Calculations on SnGe (I-4m2, tetragonal) with DFT (r2SCAN) yield an average DOS within approximately ±0.2 eV of the Fermi level of 0.417 states/eV per atom and a Fermi velocity averaged over the Fermi surface of 12.69 10⁵ m/s.
With WC, we obtain for Rh (at p = 15 GPa) an average DOS within approximately ±0.2 eV of the Fermi level of 1.207 states/eV per atom and a Fermi velocity averaged over the Fermi surface of 6.501 10⁵ m/s.
Calculations on Os2MgZn4Ga (R-3m, rhombohedral) with WC yield an average DOS within approximately ±0.2 eV of the Fermi level of 0.397 states/eV per atom.
Calculations on Pt3PdSi4 (Pm, monoclinic) (biaxially strained by -1% in the (010) plane) with DFT (PBEsol) yield an average DOS within approximately ±0.2 eV of the Fermi level of 0.223 states/eV per atom, an energy relative to the unstrained structure of 1.881 meV/atom and an average in-plane stress (tensile positive) of -2.099 GPa.